Simulation summary

Formula & System & Method & Maximum Al-O bond length within the adsorbate [Å] & Maximum C-O bond length within the adsorbate [Å] \\
\hline
Al(acac)(CH3) adsorbed on Al-terminated RuAl(100) & acac: acetylacetonate & rev-vdW-DF2 & 1.88 & 1.49 \\